First-principles data

| formula | system | functional | remark | energy of segregation from the ninth to the first atomic layer, with the Br of that site evolved as ½ Br₂ gas, negative when favourable [eV] |
|---|---|---|---|---|
| Si(001)-(2×1):Br | neutral Te atom on Si's site, surface supercell of 2.36 nm² | RPBE//r2SCAN+rVV10 | r2SCAN+rVV10 missed its lab check | -0.83 |